{"compound": "Ba2ZnP2", "space_group": "Cmc21", "method": "PET-OMAD-S (machine-learned potential)", "lowest optical phonon frequency at Γ (imaginary shown as negative) [cm^-1]": 55.16}